We ran r2SCAN+rVV10 on the reaction Si3H8(g) + H* → SiH3* + Si2H6(g) (exchange with a surface group; the molecule's Si atom gives one of its own H atoms to the leaving group, and takes the surface's) at a surface Si atom on H-covered Si(001)-2×1, strained by −1.5% in its plane (2.29 nm² cell) and found that its zero-point vibrational energy (ZPVE) correction to the barrier height, measured from the adsorbed state is -0.06 eV, its ZPE correction to the apparent activation barrier, measured from the separated reactants is -0.03 eV, its change in the pre-reaction adsorption energy on including ZPE is 0.04 eV and its change in zero-point energy from the separated reactants to the separated products is 0.00 eV. When the etch step (*O)3Ge(OH) + HF(g) + H2O(g) → (*O)3GeF + H2O(g) + H2O(g) (HF replacing OH, with H2O as the proton's relay; Ge in place of the reacting Si atom) on α-cristobalite SiO2(101) with 4.9 single silanols per nm² (1.63 nm² cell) is calculated with r2SCAN+rVV10, the ZPE correction to Ea (adsorbed state → TS) is -0.05 eV, the change in zero-point energy from the separated reactants to the transition state is 0.14 eV, the zero-point contribution to the pre-reaction co-adsorption energy of the two molecules is 0.19 eV and the ZPE(separated products) − ZPE(separated reactants) is 0.01 eV. We ran r2SCAN+rVV10 on the reaction GeCl2(g) + H* → GeHCl2* (insertion in a surface bond) at a surface Ge atom next to Ge on H:Si(001)-2×1 (2.36 nm² cell) and found that its ΔZPE (adsorbed reactants → transition state) is -0.02 eV, its ZPE(TS) − ZPE(separated reactants) is -0.01 eV, its vibrational zero-point contribution to the adsorption energy ΔE_ads in the pre-reaction complex is 0.01 eV and its zero-point correction to the reaction energy (from the separated reactants to the product) is 0.05 eV.